First-principles data

compound	symmetry	functional	remark	result
AgInSiSe4	I-4	HSE06	-	calculated smallest direct gap 2.47 eV; calculated Eg (with SOC) 2.35 eV
BiInSeS2	P21/m	HSE06	-	calculated smallest direct gap 1.93 eV; calculated Eg (with SOC) 1.35 eV; calculated SOC-corrected minimum direct gap 1.41 eV
LiAgSn2Cl6	No. 146	HSE06	-	calculated smallest direct gap 4.46 eV; calculated Eg (with SOC) 4.28 eV; calculated SOC-corrected minimum direct gap 4.40 eV
Rb2Y2UTe6	No. 12	HSE06	-	calculated smallest direct gap 1.98 eV
BiVO3	No. 14	HSE06	-	calculated smallest direct gap 2.75 eV; calculated Eg (with SOC) 2.40 eV
GaICl	No. 12	HSE06	-	calculated smallest direct gap 3.07 eV; calculated Eg (with SOC) 2.99 eV; calculated SOC-corrected minimum direct gap 2.99 eV
Ce3WN6	Cmc21	HSE06	-	calculated smallest direct gap 2.49 eV; calculated Eg (with SOC) 2.39 eV; calculated SOC-corrected minimum direct gap 2.41 eV
Ca2FeAl2Si3O12(OH)	No. 11	HSE06	-	calculated smallest direct gap 3.75 eV
InTi4Se8	No. 216	r2SCAN	-	calculated smallest direct gap 0.22 eV
Ba2IF3	P-3m1	HSE06	-	calculated smallest direct gap 5.89 eV; calculated Eg (with SOC) 5.54 eV; calculated SOC-corrected minimum direct gap 5.54 eV
BaV6O11	Cmcm	HSE06	-	calculated smallest direct gap 1.42 eV
Lu(IO3)F2	No. 5	HSE06	-	calculated smallest direct gap 5.42 eV; calculated Eg (with SOC) 5.26 eV; calculated SOC-corrected minimum direct gap 5.33 eV
Ni2MnTi3(PO4)6	No. 146	HSE06	-	calculated smallest direct gap 2.16 eV
C12H10CoN6O6	P21/c	HSE06	-	calculated smallest direct gap 3.81 eV
Li2SrNpF8	C2	HSE06	-	calculated smallest direct gap 4.06 eV
BaLa2Se4	I-42d	HSE06	-	calculated smallest direct gap 2.60 eV; calculated Eg (with SOC) 2.43 eV; calculated SOC-corrected minimum direct gap 2.43 eV
NaV2Br6	No. 12	HSE06	-	calculated smallest direct gap 1.10 eV
V4O7F5	No. 1	HSE06	-	calculated smallest direct gap 2.33 eV
Ba3MoO6	No. 12	HSE06	-	calculated smallest direct gap 3.72 eV; calculated Eg (with SOC) 3.30 eV
NaTl4Br5	No. 71	HSE06	-	calculated smallest direct gap 3.01 eV; calculated Eg (with SOC) 2.50 eV; calculated SOC-corrected minimum direct gap 2.78 eV
AuSeBr	No. 62	HSE06	-	calculated smallest direct gap 1.59 eV; calculated Eg (with SOC) 1.13 eV; calculated SOC-corrected minimum direct gap 1.61 eV
Sc2O2Se	No. 164	r2SCAN	-	calculated smallest direct gap 2.45 eV
chalcopyrite ZnSnN2	No. 122	HSE06	-	calculated smallest direct gap 1.18 eV; calculated Eg (with SOC) 1.18 eV; calculated SOC-corrected minimum direct gap 1.18 eV
VO2	Pbca	HSE06	-	calculated smallest direct gap 1.86 eV
Ba3Br2F4	No. 139	HSE06	-	calculated smallest direct gap 6.24 eV; calculated Eg (with SOC) 6.04 eV; calculated SOC-corrected minimum direct gap 6.04 eV
Sm4HoN5	No. 79	HSE06	4f levels left out	calculated smallest direct gap 0.97 eV
Ac2Cu2O5	C2/m	HSE06	-	calculated smallest direct gap 3.10 eV; calculated Eg (with SOC) 2.80 eV
ordered Mg0.5Zn0.5S	No. 26	HSE06	-	calculated smallest direct gap 3.89 eV; calculated Eg (with SOC) 3.87 eV
Na2MnTiF8	No. 65	HSE06	-	calculated smallest direct gap 2.88 eV
K2NaAlAs2	No. 72	HSE06	-	calculated smallest direct gap 2.17 eV; calculated Eg (with SOC) 1.95 eV
CoSO4	No. 152	HSE06	-	calculated smallest direct gap 5.20 eV
CsTl2ZnF5	I4/mcm	r2SCAN	-	calculated smallest direct gap 3.46 eV; calculated Eg (with SOC) 3.35 eV